First-principles data

1. Mn2Ge, (10-10)-oriented film, thickness ≈ 14 Å: LDA vacuum work function 4.62 eV
2. Ni6Cu3Sn2Sb [P-3m1], substitutional Li impurity at the Ni site (next to 4 Cu, 1 Sb and 3 Sn), site fraction 1/24: r2SCAN cell parameter a 4.192 Å, c 10.26 Å, average of the 8 shortest interatomic distances from the doping site 2.595 Å, relative change in mean atomic volume 0.370 %
3. CdHg3S2Te2 [R3m], (11-20) face, 6.6-Å-thick slab: r2SCAN nearest-neighbor distance averaged over all atoms 2.619 Å, slab thickness d between the centres of the outermost atoms 5.175 Å, minimum interatomic distance 2.473 Å
4. MnPt3O8, Cr substituting for Pt in a sheet, 1 in 9: r2SCAN valence band maximum below the vacuum level 7.44 eV